Computed values

formula & case & method & remark & lattice constant a [Å] & lattice constant c [Å] \\
\hline
GaN with dual cation substitution by Zn (4.17%) and Sn (4.17%) in the layered-hexagonal (h-BN-type) phase, layers held planar & stress-free, Ga44Zn2Sn2N48 SQS supercell, one configuration & r2SCAN+rVV10 & not checked against measurements & 3.317 & 4.731 \\